Computed values

According to r2SCAN meta-GGA, a Li11CuMo6O24(1-10) slab (P1) has a surface energy of 0.46 J/m². According to r²SCAN+rVV10, a Cd7Sb2Te4(111) slab (C2/c) (remark: may be polar) has a surface energy of 0.44 J/m². At the r²SCAN+rVV10 level, an In4PbBi3(213) slab (I4/mcm) shows a surface energy of 0.49 J/m². According to r²SCAN+rVV10, a Mg5Sn3Si2P10(101) slab (I-4) (remark: may be polar) has a surface energy of 1.05 J/m². At the r²SCAN+rVV10 level, a Cs4PdTe2Cl2(010) slab (Cmmm) shows a surface energy of 0.38 J/m². At the r2SCAN meta-GGA level, a Cu2SiO3(0001) slab (P63/mmc) shows a surface energy of 0.66 J/m². According to r2SCAN meta-GGA, the (1-10) surface of Mg15GaSi15BAs32 (P1) has a surface energy of 0.70 J/m². At the r2SCAN meta-GGA level, a GaAl3Sb4(211) slab (I-42m) shows a surface energy of 0.70 J/m². According to r2SCAN meta-GGA, a Zr5Al3C(21-30) slab (P63/mcm) has a surface energy of 1.86 J/m². According to r2SCAN meta-GGA, a W3CoB3(131) slab (Cmcm) (no spin) has a surface energy of 3.38 J/m². At the r2SCAN meta-GGA level, a Nb2B(332) slab (I4/mcm) shows a surface energy of 3.01 J/m². According to r²SCAN+rVV10, a CaMgCu2P2(10-12) slab (P-3m1) has a surface energy of 1.07 J/m². At the r2SCAN meta-GGA level, a Rb3BiS3(111) slab (P213) shows a surface energy of 0.29 J/m². At the GGA-PBEsol level, a CaTbFe2Si4(010) slab (Pm) (no spin) shows a surface energy of 1.70 J/m². According to r²SCAN+D4, a BiICl4(150) slab (C2/c) has a surface energy of 0.12 J/m². At the r2SCAN meta-GGA level, a LaNiInH2(111) slab (Amm2) (no spin) shows a surface energy of 0.93 J/m². According to r2SCAN meta-GGA, a Sc2WRu5B2(311) slab (P4/mbm) has a surface energy of 2.74 J/m². According to r2SCAN meta-GGA, a SrLa2Sb5Se4S8(100) slab (P1) has a surface energy of 0.22 J/m². According to r2SCAN meta-GGA, a Zr2Ge3(111) slab (Pmmn) has a surface energy of 1.31 J/m². At the r2SCAN meta-GGA level, a Ba3NTe(11-20) slab (P63/mmc) shows a surface energy of 0.12 J/m². According to r2SCAN meta-GGA, a boron arsenide(10-10) slab (P63mc) has a surface energy of 1.63 J/m². At the r2SCAN meta-GGA level, the (10-13) surface of BaAuGe (P63/mmc) shows a surface energy of 0.69 J/m². According to r2SCAN meta-GGA, the (11-20) surface of CdSb2O6 (P312) has a surface energy of 1.98 J/m². According to r2SCAN meta-GGA, a HfNbMoN3(10-11) slab (R3) has a surface energy of 2.87 J/m².